First-principles data

r2SCAN+rVV10 run on monoclinic La4PbGeI4 (space group C2/m, no. 12) (remark: doubtful: it includes the strain energy of another functional's geometry) finished: alloy formation enthalpy from the R-3m parent compounds La2PbI2 and La2GeI2 = 7.652 meV per atom